## gaseous Pt(MeCp)HMe2
PBE0-D3(BJ) results
smallest Pt-C interatomic distance, central atom to ligand: 2.057 Å
d_max(Pt-C), center to ligand: 2.325 Å
Pt-H bond length (central atom to ligand): 1.541 Å
partial charge on the central Pt from IAO population analysis: 0.92 e
Bader charge of the central Pt atom: 0.44 e

## gaseous Pt(MeCp)(CH3)3
PBE0-D3(BJ) results
distance from the Pt centre to the nearest C ligand atom: 2.052 Å
longest center-to-ligand Pt-C distance: 2.33 Å
q(Pt) from IAO population analysis, central atom: 1.02 e
Bader charge on the central Pt: 0.53 e

## gaseous Pt(MeCp)Me2, name: dimethyl(methylcyclopentadienyl)platinum
ωB97X-D3(BJ) results
shortest centre–ligand Pt–C bond distance: 2.046 Å
longest center-to-ligand Pt–C distance: 2.325 Å
C–Pt–C interatomic angle: 86 °
C-Pt-MeCp angle: 137 degrees

## gaseous PtCp(OH)⁺, doublet, cation of: (cyclopentadienyl)(hydroxo)platinum
ωB97X-D3(BJ) results
shortest centre–ligand Pt–C bond distance: 2.152 Å
longest center-to-ligand Pt–C distance: 2.303 Å
Pt–O separation: 1.856 Å
Cnt–Pt–O angle (Cnt = cyclopentadienyl centroid): 164 °